Calculated properties

With HSE06 ΔSCF on r²SCAN+rVV10 geometries, we obtain for a C atom (bonded to 3 H, and to Si of the surface) of intact adsorbed AlMe3 on dehydrated amorphous SiO₂ with strained, exposed Si sites and 1.4 free OH/nm² (θ = 0.69 nm⁻²) (remark: its lab check passed, but had no case like this; one small patch, and a learned potential made the glass; the surface is metastable, as it has a lower form; partly dissociated, with a bond stretched by over 18%; at best metastable, as a reacted form is lower) a C 1s binding energy (referenced to the vacuum level of the adsorbate-free surface, calibrated to one measured line) of 290.55 eV.